Calculated properties

DFT-r2SCAN run on CoSi2 (Fm-3m), fluorite-type structure, in shear on (110) along [001], other stresses relaxed (remark: the structure may change to another form before the highest stress; past the first instability in r2SCAN) finished: elastic strain energy per atom at a shear strain of 28% = 217.5 meV/atom, elastic strain energy per atom at a shear strain of 31.5% = 278.4 meV/atom, elastic strain energy per atom at a shear strain of 35% = 348.2 meV/atom, elastic strain energy per atom at a shear strain of 38.5% = 425.5 meV/atom, elastic strain energy per atom at a shear strain of 42% = 439.4 meV/atom
DFT-r2SCAN run on BeSe (F-43m), in shear on (111) along [1-10], other stresses relaxed finished: elastic strain energy per atom at a shear strain of 38.5% = 291.9 meV/atom, elastic strain energy per atom at a shear strain of 39.4% = 301.7 meV/atom
DFT-r2SCAN run on BAs (F-43m), in biaxial tension in (111), equal strains in the plane, free along its normal finished: E_strain at 12% biaxial strain = 339.1 meV/atom, E_strain at 14% biaxial strain = 437.5 meV/atom, E_strain at 16% biaxial strain = 541.6 meV/atom, E_strain at 18% biaxial strain = 649.4 meV/atom, E_strain at 20% biaxial strain = 759.4 meV/atom, E_strain at 22% biaxial strain = 870.2 meV/atom
DFT-r2SCAN run on NbN (Fm-3m), in tension along [221], other stresses relaxed (remark: in r2SCAN the structure is unstable, or nearly so, even before it's strained) finished: energy relative to the unstrained structure at 1% tensile strain = 0.7 meV/atom, energy relative to the unstrained structure at 2.5% tensile strain = 4.2 meV/atom, energy relative to the unstrained structure at 5% tensile strain = 17.0 meV/atom, energy relative to the unstrained structure at 6.2% tensile strain = 26.2 meV/atom, energy relative to the unstrained structure at 7.5% tensile strain = 36.6 meV/atom, energy relative to the unstrained structure at 8.1% tensile strain = 41.9 meV/atom
DFT-r2SCAN run on palladium monosilicide (Pnma), MnP structure with b < a < c, under uniaxial tensile stress in the [100] direction finished: energy relative to the unstrained structure at 1% tensile strain = 0.8 meV/atom, energy relative to the unstrained structure at 2.5% tensile strain = 4.6 meV/atom, energy relative to the unstrained structure at 5% tensile strain = 15.1 meV/atom, energy relative to the unstrained structure at 7.5% tensile strain = 31.8 meV/atom, energy relative to the unstrained structure at 10% tensile strain = 52.2 meV/atom, energy relative to the unstrained structure at 12.5% tensile strain = 75.8 meV/atom
DFT-r2SCAN run on zirconium(III) nitride (Fm-3m), under uniaxial strain perpendicular to (100), in-plane lattice parameters fixed finished: energy relative to the unstrained structure at 1.2% tensile strain = 2.8 meV/atom, energy relative to the unstrained structure at 3% tensile strain = 16.3 meV/atom, energy relative to the unstrained structure at 6% tensile strain = 58.6 meV/atom, energy relative to the unstrained structure at 9% tensile strain = 118.3 meV/atom
DFT-r2SCAN run on copper dialuminide (I4/mcm), C16-type structure, fully relaxed shear deformation in the (011)[11-1] system finished: elastic strain energy per atom at a shear strain of 1.4% = 0.5 meV/atom, elastic strain energy per atom at a shear strain of 3.5% = 2.7 meV/atom, elastic strain energy per atom at a shear strain of 5.2% = 5.9 meV/atom, elastic strain energy per atom at a shear strain of 6.1% = 7.7 meV/atom, elastic strain energy per atom at a shear strain of 7% = 9.6 meV/atom, elastic strain energy per atom at a shear strain of 10.5% = 19.7 meV/atom
DFT-r2SCAN run on PtAl2 (Fm-3m), fluorite-type structure, in tension along [110], other stresses relaxed (remark: past the first instability in r2SCAN) finished: energy relative to the unstrained structure at 17.5% tensile strain = 231.1 meV/atom